Simulation summary

Crystal, Space group, Case, Theory, Remark, Result
bare monoclinic-phase HfO2 (-111) substrate, -, "surface Hf atom (bonded to 6 O, and to O of the adsorbate; 1.3 Å below the adsorbate-free surface's top heavy atom; one of 2 alike) beside intact adsorbed HCOOH, adsorbate coverage of 0.76 per nm²", HSE06 ΔSCF on r2SCAN+rVV10 geometries, "its lab check passed, but had no case like this; its calibration, in a metal, may not carry over; at best metastable, as a reacted form is lower; less sure for a transition metal in a compound", "Hf 4f7/2 BE (vs. E_vac of the adsorbate-free surface, one-point calibration to experiment) 21.61 eV"
isolated Cu atom adsorbed on Ru(0001) covered by two pseudomorphic Al overlayers, -, -, PBEsol, "not checked against measurements; the adatom is metastable, as it's lower once it enters or rearranges the surface; the added element's arrangement is assumed", hopping diffusion barrier E_hop along the lowest-barrier direction 0.001 eV
"Ir(111), with a quarter layer of O in fcc hollows (2×2)", -, "surface Ir atom (bonded to 9 Ir, and to O of the adsorbate; 1.2 Å below the adsorbate-free surface's top heavy atom) beside intact adsorbed Mo(CO)6, coverage 0.98 per nm²", PBEsol ΔSCF on r2SCAN+rVV10 geometries, "its lab check passed, but had no case like this; partly dissociated, with a bond stretched by over 18%; at best metastable, as a reacted form is lower; a bond of the surface opens", iridium 4f7/2 electron binding energy below the Fermi level after calibration against a single experimental peak 60.41 eV; Ir 4f7/2 chemical shift referenced to the substrate's own Ir 4f7/2 line -0.40 eV
the gas-phase dissociative ionization e⁻ + InH → In + H⁺ + 2 e⁻, -, -, ωB97M-V//ωB97X-D3(BJ), not checked against measurements, 0 K thermochemical limit for the reaction 15.93 eV
gas-phase dissociative ionization e⁻ + GaMe2(O2CH) → GaMe(O2CH) + CH3⁺ + 2 e⁻, -, -, PBE0-D3(BJ)//ωB97X-D3(BJ), not checked against measurements, 0 K thermochemical limit for the reaction 13.23 eV
clean Mo(110), -, "reaction [C4H7O]* + Mo(PhEt)2 → [C4H7O]Mo(PhEt)* + PhEt (Mo(PhEt)2 = bis(ethylbenzene)molybdenum) at a full inhibitor layer of butanal (bound by butanal → C4H7O* + ½ H2; 5.9 per nm²), less one molecule per cell,, surface cell area 1.54 nm², p = 10 Pa", transition-state theory on r2SCAN+rVV10, "not checked against measurements; from a constrained structure, not a true saddle; the true top may be higher; with estimated vibrations", "log₁₀ of the Arrhenius prefactor for the surface reaction starting from the adsorbed state, in s⁻¹, at 250 °C 12.5; log10[k(250 °C)/s⁻¹] for the adsorbed precursor state reacting -16.7"
methylated amorphous SiO2 with 2.8 Si-CH3/nm² and 1.4 OH/nm² (model of SiOCH), -, "reaction O-H* + Ta(NtBu)(NMe2)3 → O-Ta(NHtBu)(NMe2)3* (Ta(NtBu)(NMe2)3 = (tert-butylimido)tris(dimethylamido)tantalum), surface cell area 1.45 nm², p = 10 Pa", transition-state theory on rev-vdW-DF2//r2SCAN+rVV10, "this method missed its lab check on sticking probabilities; one patch of a glass that a learned potential made; the product can fall back, so it assumes a further step that takes 1 s; the slab may have a lower form; with estimated vibrations", "log10 of net reaction events per site per second at 150 °C, disregarding competing reactions 1.9; log10 of net reaction events per site per second at 250 °C, disregarding competing reactions -1.7; log10 of net reaction events per site per second at 350 °C, disregarding competing reactions -4.4; log10 of net reaction events per site per second at 450 °C, disregarding competing reactions -6.2"
clean rutile TiO2(110), -, "N atom (in C6H18HfN3; bonded to 2 C and Hf; N-C 1.45 Å, N-Hf 2.04 Å) of the adsorbed product of the step Hf(NMe2)4 → Hf(NMe2)3* + NMe2*, adsorbate coverage of 0.87 per nm²", PBEsol ΔSCF on r2SCAN+rVV10 geometries, "its lab check passed, but had no case like this; the product may have lower forms", "N 1s BE (vs. E_vac of the adsorbate-free surface, one-point calibration to experiment) 403.55 eV"
"a-SiC:H (42 at.% H, Si40C44H60)", -, "reaction Si-H + NH3 → Si-NH2 + H2 of one molecule with one Si-H bond, at one 1.5 Å bond picked for a low product, with the attacked Si bonded to 1 H and 3 C, and the leaving H to 1 Si, in the product", r2SCAN+rVV10, the glass is a bond-switching model, atoms-in-molecules (AIM) charge on the Si undergoing attack 2.85 e; net Bader charge on the reacting molecule's N -1.63 e
"Cu2O(100) with 5.6 bridging OH per nm² (a model of copper's native oxide), carrying the product of O-H* + Ru(PhEt)(Et-chd) → O-Ru(PhEt)(Et-chd·H)*", -, "reaction Ru(PhEt)(Et-chd·H)* + H2 → RuH(PhEt)* + Et-chd·H2, 1.43 nm² periodic slab model", HSE06-D3(BJ)//r2SCAN+rVV10, not checked against measurements; a lower path may exist; a spin crossing wasn't calculated; an unconfirmed saddle; its electronic state is in doubt; the path was followed in a higher electronic state; the saddle may be that of another motion, energy barrier with respect to the adsorbed state 0.93 eV; TS energy relative to separated reactants 0.80 eV
reaction SiBr* → Br* + Si* on Si/Ti-terminated C54-TiSi2(131) (axes a < b < c), -, -, rev-vdW-DF2, -, "length of the breaking Si-Br bond in the transition state 3.20 Å; magnitude of the TS imaginary frequency with the slab atoms held fixed 107 cm⁻¹; transition-state net Bader charge of the adsorbate -0.53 e; ZPE correction to Ea,fwd -0.01 eV"
amorphous Ga2O3, -, "O atom (bonded to 3 Ga; 3.76 Å from the defect) at interstitial H (charge -1; as H on metal; nearest metals Ga at 1.5 Å, Ga at 1.9 Å, Ga at 2.9 Å, Ga at 3.2 Å and Ga at 3.3 Å)", HSE06 on r2SCAN geometries, such values missed their lab check; a learned potential made the glass; usually not the lowest form at this charge, C_Q(¹⁷O) 6.48 MHz
amorphous In-Ga-Zn oxide (In:Ga:Zn = 1:1:2), -, "O atom (bonded to 1 In and 2 Ga at 1.81 to 2.38 Å), defect-free, quenched sample 2", r2SCAN with semicore states, such values missed their lab check; a learned potential made the glass, C_Q(¹⁷O) 4.56 MHz
surface dissociation step CH2CCH* + * → CH2CC* + H* on Al/Ir-terminated IrAl(110), -, -, rev-vdW-DF2, a much lower path may exist, "length of the breaking C-H bond in the transition state 1.51 Å; magnitude of the TS imaginary frequency with the slab atoms held fixed 699 cm⁻¹; transition-state net Bader charge of the adsorbate -0.91 e; ZPE correction to Ea,fwd -0.16 eV"
gas-phase ion-pair formation e⁻ + GaMeBr2 → GaMeBr⁺ + Br⁻ + e⁻, -, -, PBE0-D3(BJ)//ωB97X-D3(BJ), not checked against measurements, 0 K thermochemical limit for the reaction 7.36 eV
amorphous Ga-Zn oxide (Ga:Zn = 2:1), -, "O atom (neighbours Ga at 1.83 Å (which has 3 O), Ga at 1.86 Å (4 O), Zn at 2.07 Å (4 O); 2.69 Å from the defect) at an O vacancy (charge +1; the missing O was bonded to 3 Ga; nearest metals Ga at 1.6 Å, Ga at 1.9 Å, Ga at 2.2 Å, Zn at 3.4 Å and Ga at 3.5 Å)", HSE06 on r2SCAN geometries, not checked against measurements; a learned potential made the glass; this form is never the stable one in HSE06, oxygen-17 isotropic hyperfine coupling (HFC) -42.7 MHz; ¹⁷O HFC tensor principal value of least magnitude -27.1 MHz; ¹⁷O hyperfine coupling Ayy (intermediate-magnitude principal value) -27.9 MHz; largest-magnitude ¹⁷O A-tensor principal component -73.0 MHz
gaseous Ir(NO), -, name: nitrosyliridium, B2GP-PLYP-D3(BJ)//ωB97X-D3(BJ), "not checked against measurements; the double hybrid and the other functionals disagree; includes a large, rough spin-orbit shift; spin-contaminated", vertical IE 8.99 eV; adiabatic ionisation energy 8.89 eV
Cu, Fm-3m, "step along [1-12] on the (110) surface, unreconstructed, one layer high, from the vicinal (5 3 -1) surface with terraces 4.1 Å wide", LDA on rescaled PBEsol geometries, "rough, as it depends on the slab's thickness; such dipoles came out smaller than the few measured ones", step dipole per period along the edge (positive values lower the work function) 0.015 D
dissociation of adsorbed OH into adsorbed H and O on Si-terminated tetragonal WSi2(112), -, -, harmonic transition-state theory on optB88-vdW//rev-vdW-DF2, the same calculation in rev-vdW-DF2 missed its lab check on barriers; the surface itself rearranges, "log10 of the rate constant of the forward reaction in s⁻¹ at 200 °C -1.2; log10 of the rate constant of the forward reaction in s⁻¹ at 300 °C 1.2; log10 of the rate constant of the forward reaction in s⁻¹ at 400 °C 2.8; log10 of the reverse rate coefficient in s⁻¹ per surface site at 300 °C, for unit coverages of the reacting species -0.7"
the aqueous cleavage of the Si-O bond of Si(OSi(OH)3)2F-OSi(OH)3 (a cluster model of SiO2) by water, -, "3 further explicit waters, in pure water, associative path", ωB97M-V/C-PCM//B3LYP-D4, this method missed its lab check; the change with temperature is unreliable, decadic logarithm of the Eyring–Polanyi rate per bond in s⁻¹ at 80 °C in neat water 1.8; decadic logarithm of the Eyring–Polanyi rate per bond in s⁻¹ at 160 °C in neat water 1.9
gaseous SiOBr2, -, name: dibromooxosilicon, r2SCAN-D4//ωB97X-D3(BJ), -, adiabatic ionisation energy 10.17 eV
(2×1) Si(001) with H termination everywhere else, -, "band of the bend of SiH bonded to Cl and two Si (the lower in wavenumber of 2 such; one mode per cell) at the reacting site before the step Cl* + H* → HCl(g) (with both atoms from the first of two neighbouring top atoms that aren't dimerised (SiH-Cl and GeH-H); each site atom also has an outer H), slab model with a cell area of 2.4 nm²", PBEsol, "not checked against measurements; rough, from few k-points", IR band intensity per simulation cell (sum over both field directions parallel to the surface) 640 km/mol
substitution of H3SiO4⁻ for H2O in aqueous [Cr(H2O)6]³⁺ to form [Cr(H3SiO4)(H2O)5]²⁺, -, "ligand, in any protonation state: silicate", ωB97M-V/SMD//B3LYP-D4 with 12 explicit outer waters, this method missed its lab check; the method's mean absolute error on like measurements is 1.8 log units, log10 of the stability constant at 25 °C 6.4; standard Gibbs free energy change for the reaction at 25 °C -36.6 kJ mol⁻¹
amorphous InGaZnO4 (cooled at 3 K/ps), -, "O atom (bonded to 1 In, 1 Ga and 2 Zn; 2.89 Å from the defect) at an O vacancy holding one H (charge +1; as H on metal; the missing O was bonded to 2 Ga and 1 Zn; nearest metals Ga at 1.7 Å, Zn at 1.8 Å, Ga at 2.1 Å, Zn at 3.6 Å and In at 3.6 Å)", r2SCAN, such values missed their lab check; a learned potential made the glass; includes a lasting rearrangement of the glass, C_Q(¹⁷O) -1.72 MHz; EFG tensor asymmetry 0.50
rutile germanium dioxide, -, "V_{O}–F_{O} complex, lowest-energy configuration for each charge state", DD-r2SCAN, the supercell may bias an open shell's anisotropy; not checked against measurements, "biaxial strain coefficient of the formation energy, (001) plane, tensile strain positive, charge state q = 0 -277 meV/%; strain derivative of the defect formation energy under uniaxial tension along [100], charge state 0 -73 meV/%"
aqueous-phase attack of the HF2⁻ ion that cleaves the Si–N bond of SiF3-NHSiH3 (a cluster representing silicon nitride), -, "no further explicit waters, etchant at 1 mol/L, associative path", ωB97M-V/C-PCM//B3LYP-D4, "this method missed its lab check; the change with temperature is unreliable; with so few waters the separated reactants lie too high, so the etchant seems too reactive; ωB97M-V's Si-N barriers are far below those from measured etch rates", lg(k/s⁻¹) per bond from Eyring theory at 80 °C and c(etchant) = 1 mol/L 6.4
Ni2Al3, "P-3m1, No. 164", Ni-rich by 0.2 at.%, RPBE + dilute-defect thermodynamics, the same calculation in r2SCAN missed its lab check on diffusion in compounds; a lower path may exist, "effective activation energy for diffusion along c via the Al antisite-vacancy pair at 300 °C (formation + migration) 4.82 eV; effective activation energy for diffusion along c via the Ni antisite-vacancy pair at 300 °C (formation + migration) 4.72 eV; effective diffusion activation energy parallel to c at 300 °C, divacancy mechanism, including formation and migration terms 4.29 eV; effective activation energy of Ni interstitial diffusion along the c axis at 300 °C (formation + migration) 4.59 eV"
hydrolytic cleavage of the silicon–oxygen bond of the SiO2 model compound Si(OH)F2-OSiH3 by H3O⁺ in aqueous acid, -, "explicit solvation by 3 further H2O, 1 mol dm⁻³ etchant, by an associative mechanism", LC-ωPBE-D3(BJ)/SMD//B3LYP-D4, "this method missed its lab check; probably too high, as the hydronium must stay beside the bond", ΔG‡ of TS4 measured from the separated reactants at 25 °C (Si–O scission and H transfer) 73.9 kJ mol⁻¹; Gibbs free energy change from the separated reactants to the product complex at 25 °C 55.0 kJ mol⁻¹
an adlayer of NH2 on Al-terminated Al3Ta(110), -, 1.4 nm² cell, r2SCAN+rVV10//rev-vdW-DF2, not checked against measurements, "average formation energy per adsorbate at a coverage of 0.7 nm⁻², relative to gas-phase NH3 and H2 -1.26 eV; average formation energy per adsorbate at a coverage of 2.9 nm⁻², relative to gas-phase NH3 and H2 -1.15 eV; average formation energy per adsorbate at a coverage of 4.3 nm⁻², relative to gas-phase NH3 and H2 -1.08 eV; average formation energy per adsorbate at a coverage of 5.7 nm⁻², relative to gas-phase NH3 and H2 -0.99 eV; average formation energy per adsorbate at a coverage of 7.2 nm⁻², relative to gas-phase NH3 and H2 -0.92 eV"
solid C8H22Cl2N2Si3 (SMILES C[Si](C)(C)N1CCN([Si](C)(C)C)[Si]1(Cl)Cl), -, "molecular crystal, space group Pbcn, 4 formula units per primitive cell", rev-vdW-DF2, -, ⟨Si–Cl⟩ 2.082 Å; ⟨Si–N⟩ 1.730 Å; ⟨Si–C⟩ 1.877 Å; intermolecular d_min(Cl···H) 2.88 Å; intermolecular d_min(Si···H) 3.26 Å; shortest H···H contact between neighboring molecules 2.28 Å
amorphous Al2O3 with 7.2 OH per nm², -, "Mo(CO)6 adsorbed on a full inhibitor layer of CF3COOH (bound by CF3COOH + OH* → C2O2F3* + H2O; 3.6 per nm²), 1.11 nm² cell, gas at 10 Pa", transition-state theory on rev-vdW-DF2//r2SCAN+rVV10, not checked against measurements; one patch of a glass that a learned potential made; the slab has a lower form; with estimated vibrations, "log10 of the equilibrium fractional coverage by the intact molecule at 250 °C, ignoring reactions -8.9"
aluminum, "Fm-3m, No. 225", "(111) cleavage through a layer of interstitial H, hydrogen sheet concentration 4.84/nm², equivalent to 1 in every 3 primitive planar cells, neutral supercell, split at an interlayer distance of 2.30 Å", PBEsol on rescaled r2SCAN geometries, not checked against measurements, relaxed cleavage energy (sum over both faces) 1.571 J/m^2